revTPSS run on Sc2GeHfO7 in Cm, +1% biaxial strain in the (001) plane (remark: doubtful) finished: electron effective mass = 1.52 m_e
optB86b-vdW run on ordered K1.5Na0.5TeO3 in P-3 finished: electron effective mass = 1.19 m_e
r²SCAN run on ordered Mg0.5Zn0.5Se in P3m1 finished: electron effective mass = 0.16 m_e
PBEsol+D3 run on PbSnI6 in R3, -2.4% uniaxial strain along [11-20] (remark: doubtful) finished: electron effective mass = 0.92 m_e
LAK run on AlB7P8 in Imm2 finished: electron effective mass = 0.32 m_e
mBJ run on Sr2CdP2 (strontium cadmium phosphide) in Ibam finished: electron effective mass = 1.18 m_e
PBEsol run on TiGeSiO6 in P2 finished: electron effective mass = 2.84 m_e
PBEsol run on TaNbO5 (tantalum niobium oxide) in Pm (remark: doubtful) finished: electron effective mass = 0.51 m_e
PBE+U run on Ba2TiSnO6 in P4/mmm finished: electron effective mass = 0.39 m_e
PBEsol run on ordered Mg0.5Hg0.5In2S4 in F-43m finished: electron effective mass = 0.10 m_e
RPBE run on alpha-N4Si3 in P31c finished: electron effective mass = 0.69 m_e [experimental value: N4Si3 (amorphous): electron mass = 0.5 m_e (film, approximate value)]
LAK run on Y2HfZrO7 (yttrium hafnium zirconium oxide) in Cm, on the lattice of Y2HfGeO7 finished: electron effective mass = 0.51 m_e